Simulation summary

AuIrTe4 (No. 10) by r2SCAN+rVV10 → absorptance averaged over the solar spectrum in the opaque limit 48 %, daylight transmittance of a 10 nm film 20 %, spectral extent of optical hyperbolicity 0.00 eV, interband ε2 averaged over 800–2500 nm 19
Tl3RhO3 (No. 11) by r2SCAN+rVV10 → absorptance averaged over the solar spectrum in the opaque limit 68 %, daylight transmittance of a 10 nm film 49 %, spectral extent of optical hyperbolicity 0.00 eV, interband ε2 averaged over 800–2500 nm 6.3
luzonite Cu3AsS4 by r2SCAN → absorptance averaged over the solar spectrum in the opaque limit 67 %, daylight transmittance of a 10 nm film 51 %, spectral extent of optical hyperbolicity 0.00 eV, interband ε2 averaged over 800–2500 nm 11
SrMg4Sn3 (No. 123) by r2SCAN → absorptance averaged over the solar spectrum in the opaque limit 51 %, daylight transmittance of a 10 nm film 15 %, spectral extent of optical hyperbolicity 0.00 eV, interband ε2 averaged over 800–2500 nm 4.8